Simulation summary

* NaCuHgGeS4 (C2): GGA-PBEsol enthalpy of mixing ΔH_mix from the I-42m end members Na2HgGeS4 and Cu2HgGeS4 18.20 meV atom⁻¹